- Mn2Ni3 (R-3m): PET-OMat-S (machine-learned potential) (remark: without LO-TO splitting) top zone-centre optical mode 286 cm-1
- InGaAlSb3 (Cm), uniaxial strain ∥ [001]: +1.5%: SevenNet-0 (machine-learned potential) (remark: without LO-TO splitting) top zone-centre optical mode 281 cm-1
- alpha-NbO2 (I41/a), +2.4% shear strain between [001] and [110]: PBEsol (remark: without LO-TO splitting) top zone-centre optical mode 747 cm-1
- In4GaAs4P (R3m): PET-OMAD-S (machine-learned potential) (remark: without LO-TO splitting) top zone-centre optical mode 313 cm-1